Computed values

compound & system & theory & remark & E_TS relative to the gas-phase reactant [eV] \\
\hline
CH3CH2I* → C2H5* + I* on Ru(0001) precovered with 5.9 Cl/nm² & periodic surface cell of 1.02 square nanometres & rev-vdW-DF2 & this method missed its lab check on clean surfaces' barriers; any barrier to entering the layer is left out & -0.15 \\
SiHCl3* → SiCl3* + H* on NiSi(111) (Ni/Si-terminated) with 1.9 nm⁻² of preadsorbed N,N'-dimethylacetamidinate & 1.54 nm² cell, Me-amd: N,N'-dimethylacetamidinate & optB88-vdW//rev-vdW-DF2 & the same calculation in rev-vdW-DF2 missed its lab check on clean surfaces' barriers; the layer rearranges into a higher form than its reference, and a lower one may exist; the search may have missed a lower arrangement of the layer; any barrier to entering the layer is left out & -0.18 \\
HCOOH* → CHOH* + O* on Mo(321) precovered with 3.0 (CH3)3CN/nm² & periodic surface cell of 1.67 square nanometres & RPBE//rev-vdW-DF2 & the layer has a lower arrangement that the search missed; counts from the reactant's rearranged layer; the search may have missed a lower arrangement of the layer; any barrier to entering the layer is left out & 0.77 \\
the reaction Rh(EtCp)(cod)* → Rh(cod)* + (EtCp)* on Rh(211) precovered with 1.1 (EtCp) per nm² & 1.78 nm² cell, cod: 1,5-cyclooctadiene & rev-vdW-DF2 & this method missed its lab check on clean surfaces' barriers & -2.46 \\